Simulation summary

## Li3YSc2S3Te3 (space group P31m)
DFT (PBEsol) results
computed direct band gap: 1.504 eV

## Ag2SiS3 (space group Cc), pressurized to 2 GPa
DFT (PBEsol) results
computed direct band gap: 1.394 eV

## CdSbO2Cl (space group P2_1/m)
PBE0 results
computed direct band gap: 4.307 eV

## Zr3As2O3 (space group Cmcm)
r2SCAN meta-GGA results
computed direct band gap: 0.557 eV

## Sc2AlN3 (space group P-3m1)
HSE06 hybrid DFT results
computed direct band gap: 3.059 eV

## ZrAs2O6F2 (space group P-3m1), pressurized to 6 GPa
HSE06+D3 results
computed direct band gap: 5.676 eV

## ZnN6 (space group P21/c), +2% biaxial strain in the (001) plane, other dimensions held
rVV10 results
computed direct band gap: 3.631 eV

## Hf2SnS3Se3 (space group P3m1), under biaxial strain of +1.5% in the (0001) plane
B3LYP+SOC results
computed direct band gap: 1.847 eV